Ru(OH)(ads) → Ru(ads) + OH(ads) on Ru(10-11) by harmonic transition-state theory on optB88-vdW//rev-vdW-DF2 (remark: the same calculation in rev-vdW-DF2 missed its lab check on barriers) → 200 °C forward rate constant, log10(k/s⁻¹) 3.4, 300 °C forward rate constant, log10(k/s⁻¹) 4.8, 400 °C forward rate constant, log10(k/s⁻¹) 5.8, log10 of the reverse rate constant in s⁻¹ at 300 °C, per site at unit coverages 7.7
Mo(CH3)Cl3 + H → MoCl3 + CH4 reaction with all species adsorbed on Mo(110) by harmonic transition-state theory on rev-vdW-DF2 (remark: this method missed its lab check on barriers; a bond is so stretched that an adsorbate may be little more than its pieces; probably too high; only an estimate, as no saddle converged; further bonds break past the saddle) → log10 of the forward rate coefficient in s⁻¹ per surface site at 200 °C, for unit coverages of the reactants 1.9, log10 of the forward rate coefficient in s⁻¹ per surface site at 300 °C, for unit coverages of the reactants 4.1, log10 of the forward rate coefficient in s⁻¹ per surface site at 400 °C, for unit coverages of the reactants 5.6